DFT results

| Compound | Symmetry | System | Method | Remark | Result |
|---|---|---|---|---|---|
| monoclinic AlGa3TiO8 | Cm | - | SevenNet-0 (machine-learned potential) | - | polycrystalline shear modulus in the Voigt-Reuss-Hill approximation 68.54 GPa; isotropic Young's modulus in the Voigt–Reuss–Hill (VRH) scheme 178.4 GPa; ω_max(Γ) of the simulation cell 746.0 cm-1; mixing enthalpy with respect to C2/m Ga4TiO8 and C2/m Al4TiO8 -0.799 meV/atom; ν (Hill average) 0.302; speed of sound (longitudinal, polycrystalline) 7.193 km/s |
| antiperovskite Sr3PbO | - | -1% isotropic strain within the (110) plane | DFT-PBEsol | - | minimum optical phonon frequency ω_min at the Γ point (imaginary modes negative) 68.44 cm-1 |
| tetragonal Sr2CdO2ClBr | I4mm | - | MS1 | - | direction-averaged hole mass mh (harmonic mean) 0.611 m0 |
| rhombohedral Eu2CuZn | R3m | - | rVV10 | - | average band velocity magnitude at EF 2.048 10⁵ m/s; spin polarization near the Fermi level 48.82 %; polycrystalline shear modulus in the Voigt-Reuss-Hill approximation 9.60 GPa; isotropic Young's modulus in the Voigt–Reuss–Hill (VRH) scheme 25.55 GPa; elastic stiffness c11 51.08 GPa; elastic stiffness c12 28.97 GPa |
| tetragonal LaMn2GeSi | I4mm | - | DFT-PBEsol | without LO-TO splitting | highest optical phonon frequency at Γ 380 cm-1 |
| tetragonal Pb4CdS3Se2 | I4mm | - | MACE-MPA-0 (machine-learned potential) | - | ΔEf -0.53 eV/atom |
| orthorhombic Rb2Cu2OSe | Amm2 | - | DFT-r2SCAN | - | volume per atom 28.5 Å3/atom |
| In5P4Sb | Imm2 | - | PET-MAD-S 1.6 (machine-learned potential) | without LO-TO splitting | highest optical phonon frequency at Γ 328 cm-1 |
| rhombohedral Cd4SSe3 | R3m | -2% isotropic strain within the (0001) plane | Stillinger-Weber (force field) | without LO-TO splitting | highest optical phonon frequency at Γ 368 cm-1 |
| hexagonal CaLiP | P63/mmc | - | MACE-MPA-0 (machine-learned potential) | - | volume per atom 19.3 Å3/atom |
| cubic Ca6HfO8 | Fm-3m | - | MACE-MPA-0 (machine-learned potential) | - | ω_max(Γ) of the simulation cell 595.7 cm-1 |
| monoclinic Y2Se3 | C2/c | - | DFT-r2SCAN | doubtful | electron effective mass m* 0.40 m0 |
| monoclinic Hg3SbI3 | Pm | - | DFT-HSE06 | without LO-TO splitting | highest optical phonon frequency at Γ 179 cm-1 |
| orthorhombic Mg3CdS4 | Cmmm | - | r2SCAN-L | - | theoretical min. direct gap 2.096 eV |
| orthorhombic La2PdCuZn4 | Amm2 | - | DFT-r2SCAN | - | ΔEf -0.47 eV/atom |
| HgZn7S7Se | P3m1 | - | Hartree-Fock | - | theoretical min. direct gap 7.132 eV |